a single gas-phase pair of neutral Ge and Mo atoms (zero of energy at infinitely separated atoms, lowest electronic state obtained) was studied in scalar-relativistic LDA (remark: not checked against measurements), where its energy relative to the separated atoms at R = 0.3 Å equals 8488.1 eV, its energy relative to the separated atoms at R = 0.35 Å equals 5706.6 eV, its energy relative to the separated atoms at R = 0.4 Å equals 3944.6 eV, its energy relative to the separated atoms at R = 0.45 Å equals 2834.0 eV, its energy relative to the separated atoms at R = 0.5 Å equals 2087.5 eV and its energy relative to the separated atoms at R = 0.6 Å equals 1097.9 eV.

A Ga atom (bonded to 4 O; 3.57 Å from the defect) at an O vacancy holding two H (charge +2; as one H on metal and a hydroxyl; the missing O was bonded to 1 Ga and 3 Zn; nearest metals Ga at 1.9 Å, Zn at 1.9 Å, Zn at 2.1 Å, Zn at 2.8 Å and Zn at 3.3 Å) in amorphous GaZnO_x (Ga/Zn = 1/2) was studied in r2SCAN (remark: not checked against measurements; a learned potential made the glass; without the cell's charged background, about 0.2 eV higher per unit of positive charge; with the core hole its sign may differ), where its Ga 1s binding energy shift in the initial-state approximation, relative to the Ga mean in the pristine film equals 0.49 eV and its initial-state gallium 1s core-electron binding energy minus that of the same atom without the defect equals 0.09 eV.

Within RPBE//rev-vdW-DF2, CH2CCH2 on Pt(111) (remark: the same calculation in rev-vdW-DF2 missed its lab check on binding energies) is found to have a free energy of adsorption with harmonic vibrational contributions at 200 °C and 10 Pa of 0.08 eV, a free energy of adsorption with harmonic vibrational contributions at 300 °C and 10 Pa of 0.36 eV and a free energy of adsorption with harmonic vibrational contributions at 400 °C and 10 Pa of 0.63 eV.

Within B2GP-PLYP-D3(BJ)//ωB97X-D3(BJ), the gas-phase dissociative electron attachment e⁻ + B(O)Me → BO⁻ + CH3 (remark: not checked against measurements) is found to have a thermochemical threshold at 0 K of 2.39 eV.

Within ωB97X-D3(BJ), gaseous Nb(OH)4⁻ (singlet, anion of: tetrahydroxoniobium) is found to have a stockholder (Hirshfeld) charge on Nb of 0.33 e, a lowest Hirshfeld group charge among the hydroxyl ligands of -0.36 e and a maximum OH ligand charge (Hirshfeld) of -0.31 e.

Within transition-state theory on ωB97M-V//r²SCAN+rVV10, the reaction OH* + toluidine → C7H8N* + H2O (toluidine = p-toluidine) on OH-terminated amorphous SiO2 (4.1 OH nm⁻²) (in-plane cell area 1.45 nm², pressure of the gas 10 Pa) (remark: not checked against measurements; one patch of a glass that a learned potential made; the slab has a lower form) is found to have a k_B T² d ln k_des/dT for the gaseous product at 250 °C of 0.39 eV and a log10 of the desorption rate constant of the gaseous product in s⁻¹ at 250 °C of 11.9.

acetic acid-induced Si–O scission in Si(OH)3-OSi(OH)3 (a cluster mimicking SiO2) in aqueous medium (3 added explicit waters, c(etchant) = 1 mol/L, along the associative path) was studied in PBE0-D3(BJ)/SMD//B3LYP-D4 (remark: this method missed its lab check; the change with temperature is unreliable), where its log₁₀(k_TST/s⁻¹) per bond (80 °C, [etchant] = 1 M) equals 0.4.

Within rev-vdW-DF2//r²SCAN+rVV10, the reaction HfCp(OMe)3 → Hf(C5H5)(OMe)2* + OMe* (HfCp(OMe)3 = (cyclopentadienyl)trimethoxohafnium) at a full inhibitor layer of acetic acid (bound by AcOH → C2H3O2* + ½ H2; 7.6 per nm²), less one molecule per cell, on clean (0001) facet of Ru (1.57 nm² supercell) (remark: not checked against measurements; a product has no bond to the surface, and might desorb; the inhibitors move aside, over an unknown barrier) is found to have an energy change of reaction from isolated reactants to adsorbed products of -0.29 eV.